Computed values

DFT-r2SCAN gives an O atom (bonded to 2 In and 2 Zn; 3.31 Å from the defect) at an O vacancy holding two H (charge +2; as one H on metal and a hydroxyl; the missing O was bonded to 2 In and 1 Ga; nearest metals Ga at 1.8 Å, In at 2.3 Å, In at 2.4 Å, Zn at 3.4 Å and Zn at 3.7 Å) in amorphous In-Ga-Zn oxide (In:Ga:Zn = 5:1:6) (remark: not checked against measurements; a learned potential made the glass; without the cell's charged background, about 0.2 eV higher per unit of positive charge; with the core hole its sign may differ) an O 1s binding energy shift without final-state effects, relative to the O average in the defect-free film of 0.21 eV and an initial-state chemical shift of the O 1s XPS binding energy from the same atom's defect-free value of -0.02 eV. HSE06+D3(BJ) gives an O vacancy with added N near the interface of amorphous Al2O3 on monolayer MoS2 (d_int = 1.5 Å (in a-Al2O3, from interface #1)) (remark: one site in one model; includes a wider rearrangement of the stack; a lower structure may be missing; the defect moves or rebonds away from this site; its depth differs with its charge; not checked against measurements) a binding energy Eb referenced to an isolated N atom, positive for a bound state, with the defect charge unchanged at +2 of 1.74 eV and a binding energy of N relative to the free atom (positive = bound), Fermi energy at the valence band edge of monolayer MoS2 of 1.74 eV. RPBE//r2SCAN+rVV10 gives the reaction Ti* + SiBr4(g) → [1 Si in Ti's place]* + TiBr4(g) at a top Ti atom (originally bonded to 5 O) on pristine (101) facet of anatase TiO2 (surface area of 1.55 nm² per cell) (remark: not checked against measurements) a conversion reaction energy of -0.32 eV. LAK on r2SCAN geometries gives an O atom (bonded to 4 In; 2.76 Å from the defect) at an O vacancy holding one H (charge -1; as H on metal; the missing O was bonded to 3 In; nearest metals In at 1.8 Å, In at 2.0 Å, In at 3.0 Å, In at 3.5 Å and Zn at 3.5 Å) in amorphous indium zinc oxide with an atomic In:Zn ratio of 2:1 (remark: such values missed their lab check; a learned potential made the glass; it may ionize in a larger cell; metals trap two of the electrons, and in HSE06 such forms are almost never as stable as charge +1; includes a lasting rearrangement of the glass) a NQCC C_Q for ¹⁷O of -1.55 MHz. r2SCAN+rVV10 gives the band of the O-H stretch of weakly hydrogen-bonded OH bonded to Si (the higher in wavenumber of 2 such; one mode per cell) at the reacting site after the step O-SiMe3* + ZnEt2 → O-ZnEt* + SiMe3Et (earlier: SiMe3(NMe2) binds at O-H and loses NMe2 as HNMe2) on low-cristobalite SiO2(101) (single-silanol coverage: 4.9 nm⁻²) (in-plane cell area of 1.6 nm²) (remark: such values missed their lab check in r2SCAN+rVV10; the product may have lower forms) a harmonic frequency of 3744 cm^-1 and a harmonic vibrational frequency upon H-to-D isotopic substitution of 2727 cm^-1. optB86b-vdW on r2SCAN geometries gives a Sb_i center in hexagonal TaSi2 (space group P6222) (remark: not checked against measurements; it pushes an atom of Si off its site) a dissolution energy of Sb, referenced to bulk Sb of 5.63 eV. optB88-vdW on rev-vdW-DF2 geometries gives an ordered monolayer of the thiol C8H18S (R-SH → RS* + ½ H2, R = octyl) on clean Nb(110) single-crystal surface (3.72 molecules/nm², 2 per cell) (remark: not checked against measurements; noisy by about 0.05 eV) a work function Φ of the uncoated substrate of 4.71 eV. r2SCAN on r2SCAN+rVV10 geometries predicts that a surface Hf atom (bonded to 7 O, and to F of the adsorbate; 3.8 Å below the adsorbate-free surface's top heavy atom) beside intact adsorbed F2 on a-HfO2 with F coverage of 6.7 nm⁻² (θ = 0.84 nm⁻²) (remark: one small patch, and a learned potential made the glass; the surface is metastable, as it has a lower form; partly dissociated, with a bond stretched by over 18%; at best metastable, as a reacted form is lower) has a ground-state Bader charge of Hf of 2.68 e and a Bader charge on core-ionised Hf, counting the hole's positive charge of 2.82 e. DFT-r2SCAN gives an O atom (bonded to 4 In; 3.88 Å from the defect) at interstitial H (charge -1; as a hydroxyl; nearest metals Zn at 2.5 Å, Zn at 2.6 Å, In at 2.7 Å, In at 2.7 Å and In at 2.8 Å) in amorphous indium zinc oxide with an atomic In:Zn ratio of 5:1 (remark: not checked against measurements; a learned potential made the glass; it may ionize in a larger cell; metals trap two of the electrons, and in HSE06 such forms are almost never as stable as charge +1; without the cell's charged background, about 0.2 eV higher per unit of positive charge; with the core hole its sign may differ) an O 1s binding energy shift without final-state effects, relative to the O average in the defect-free film of 0.23 eV and an initial-state chemical shift of the O 1s XPS binding energy from the same atom's defect-free value of 0.20 eV. DFT-HSE06 predicts that a Ge_La center in A-La2O3 (total spin moment of 0 μB in the -1 charge state and 1 μB in the -2 charge state) (remark: one charge is never the lowest (negative U)) has a mass-weighted lattice relaxation ΔQ between the -1 and -2 charge states of 7.74 amu^½ Å and a largest atomic displacement between the -1 and -2 charge states of 0.84 angstrom. r2SCAN on r2SCAN+rVV10 geometries predicts that an O atom (bonded to 2 H, and to Zr of the surface; donating an H bond to O) of intact adsorbed H2O on hydroxyl-covered monoclinic ZrO2(-111) with a bridging OH density of 4.5 × 10¹⁴ cm⁻² (θ = 0.75 nm⁻²) (remark: a bond of the surface opens) has a ground-state Bader charge of O of -1.32 e, a Bader charge on core-ionised O, counting the hole's positive charge of -0.98 e and an adsorbate Bader electron gain in the core-hole state (overstates charge transfer) of 0.24. CCSD(T)//ωB97X-D3(BJ) predicts that the reaction of Ta(NH2)Br4 with NH3 to form Ta(NH2)2Br3 and HBr in the gas phase (remark: the same calculation in ωB97M-V missed its lab check on activation energies; its basis overbinds saddles with such heavy atoms, so the barrier is probably too low) has a TS enthalpy at 298 K relative to separated reactants (singlet pathway, step 1 of 2) of 27.3 kJ/mol. LAK on r2SCAN geometries predicts that InP:Ca (F-43m, N_Ca = 3.1×10²⁰ cm⁻³, 1.56% of In sites) (neutral dopants in a periodic supercell, lattice constants fixed at the undoped r2SCAN+rVV10 values, without SOC) (remark: not checked against measurements) has a hole Fermi energy Ev − EF of the undoped host at equal hole density in the rigid-band approximation of 0.106 eV and a DOS(EF) of the pristine host under equivalent rigid-band hole doping of 4.4e+21 per eV per cm³. r2SCAN + one-dimensional multiphonon theory with HSE06 coupling gives a Si_Al center in sapphire (Al2O3) (spin-polarized, total moment 1 μB at charge state 0 and 0 μB at charge state -1, not the lowest-energy structure but a metastable one at charge state -1) (remark: one charge is never the lowest (negative U); such values missed their lab check badly, and real capture can be far faster) an electron trapping cross-section at 300 K, direct multiphonon mechanism, trap charge 0 before capture of 1.9e-14 cm². DFT-HSE06 predicts that tetragonal (P42/nmc) Hf0.75Zr0.25O2 with Al on 6.25% of the cation sites and compensating vacancies on 1.56% of the O sites (stress-free, one quasi-random Hf23Zr7Al2O63 cell) (remark: the same calculation in r2SCAN+rVV10 missed its lab check; the tetragonal cell is distorted, and is tetragonal only on average; the cell is held, and may deform if free) has a mean strain-clamped static permittivity, electronic plus ionic of 44.8, a lowest principal low-frequency permittivity at constant strain, electronic plus ionic of 22.5, a median principal value of the static relative permittivity tensor, constant strain of 46.4 and a largest eigenvalue of the static dielectric tensor at fixed strain of 65.5. PBEsol on r2SCAN+rVV10 geometries predicts that the Ru/o-ZrO2/Ru stack in short circuit ((111)-oriented Pca2_1 film, (0001)-oriented metal) (6 cation planes thick, hcp Ru strained to fit the film, abrupt single-domain model, polarization counted from cubic fluorite, with 1/2 F added for each outermost cation at its top interface, polarized away from the top interface) (remark: the same calculation in HSE06 missed its lab check) has an electron barrier height for polarization directed away from the interface of 1.45 eV, an electron injection barrier at the electrode to which the polarization points of 1.63 eV, a Schottky barrier for holes ΦBp (P away from the contact) of 2.40 eV and a hole Schottky barrier height with polarization pointing toward the interface of 2.23 eV. PBEsol on HSE06 geometries predicts that Zn on Si's site next to interstitial Cr in diamond cubic Si (space group Fd-3m) (charge 0, spin 2, about Cs symmetry, nucleus: Si with 3 Si at 2.34 to 2.38 Å, 1 Zn at 2.43 Å and 1 Cr at 2.70 Å, 2.7 Å from the atom with the most spin) has a ∫(ρ↑ − ρ↓) dV over the atom's Voronoi cell of 0.072 electrons. HSE06+rVV10 on r2SCAN+rVV10 geometries predicts that one niobium atom on an unsupported 1T-phase HfS2 monolayer with one sulfur vacancy on the upper side (remark: not checked against measurements) has a penetration barrier from above, relative to the landing site of 2.35 eV and an energy barrier for penetration through the sheet from below, measured from the landing site of 2.79 eV. r2SCAN+rVV10 gives (Mg, Hf)-codoped wurtzite AlN (12.5% and 12.5% of cation sites, respectively) with alternating doped and undoped basal planes (stress-free conditions, Al36Mg6Hf6N48 computational cell, concerted polarization reversal of the whole cell via the layered hexagonal geometry) a V/N_cation at the transition state of 21.26 Å^3, an axial ratio c/a at the transition state of 1.293 and a calculated band-gap energy (at the transition state) of 2.1 eV. DFT-HSE06 predicts that H_i in a-In-Ga-Zn-O (In:Ga:Zn = 1:2:1) (EF at CBM, ½H2 as reference state, 171-atom structure no. 8) (remark: a learned potential made the glass; the activation energy is too high, to judge by measurements) has a ΔEf(min) + ΔEm(long-range) for charge state +1 of 0.41 eV. r2SCAN ΔSCF on r2SCAN+rVV10 geometries predicts that a Hf atom (bonded to 3 N and 5 C) of intact adsorbed HfCp(NMe2)3 on bare Pt(111) (coverage 0.94 per nm²) (remark: its lab check passed, but had no case like this; its calibration, in a metal, may not carry over; less sure for a transition metal in a compound) has a BE(Hf 4f7/2) relative to the Fermi edge with single-line experimental calibration of 16.19 eV. DFT-r2SCAN gives a freestanding NW (wire axis ∥ [100], D = 2.05 nm) of tetragonal TaP (space group I41md) (70-atom Ta35P35 repeat unit, axial transport at 300 K) (remark: not checked against measurements; partly reconstructed from the ideal cut; magnetic here, unlike the bulk, perhaps spuriously; another spin state competes; the k-mesh may miscount a channel) a G_ball (ΔEF = -0.2 eV) of 8.21 G₀, a G_ball (ΔEF = -0.1 eV) of 7.61 G₀, a G_ball (ΔEF = +0.1 eV) of 8.72 G₀ and a G_ball (ΔEF = +0.2 eV) of 8.80 G₀. LAK on r2SCAN geometries gives an H atom (neighbours Ga at 1.53 Å (which has 3 O), In at 2.45 Å (5 O); nearest O at 2.28 and 2.48 Å) at an O vacancy holding two H (charge 0; as two H on metals; the missing O was bonded to 2 In and 2 Ga; nearest metals Ga at 1.8 Å, In at 2.3 Å, Ga at 2.5 Å, In at 2.6 Å and Ga at 3.5 Å) in amorphous indium gallium oxide with an atomic In:Ga ratio of 3:1 (remark: such values missed their lab check, which had only other elements; a learned potential made the glass) a ²H quadrupole coupling C_Q (eQV_zz/h) of 0.095 MHz and a quadrupolar asymmetry parameter ηQ of 0.10. DFT-PBEsol predicts that H diffusion along the coincidence interface of Rh(111) with bcc Ta(110) (near-coincidence match 6:5, rotated through 19.5°, Ta layer strained in plane by -0.4% and -2.4%) (remark: the same calculation in r2SCAN missed its lab check; an idealized interface; metastable, as the host can rebuild around the defect; the defect probably lies lower away from the interface) has a Q = E_f + Em along [-101] (E_f = 0 if no defect must form) of 0.53 eV, a Q = E_f + Em along [1-21] (E_f = 0 if no defect must form) of 0.53 eV, a minimum activation energy over directions, referenced to bulk diffusion of 0.04 eV and an effective boundary activation energy with segregation, Qgb + E_seg, minus the bulk activation energy (lowest-Q direction) of -0.08 eV.